First-principles data

| Formula | Symmetry | Case | Method | Work function [eV] | experiment |
|---|---|---|---|---|---|
| body-centered cubic K | - | (111) surface plane, slab thickness = 16.6 Å | r2SCAN meta-GGA | 2.18 | K (Im-3m): work function 2.3 eV (approximate) |
| YAuGe | P63mc | (11-20) surface, 4.5 Å film | DFT (PBE) | 4.07 | - |
| GeSiC | Imm2, #44 | (010) surface plane, slab thickness = 3.4 Å | DFT (PBEsol) | 3.68 | - |
| cubic Na₃Bi | - | (110) surface plane, slab thickness = 8.1 Å | DFT (PBEsol) | 3.57 | - |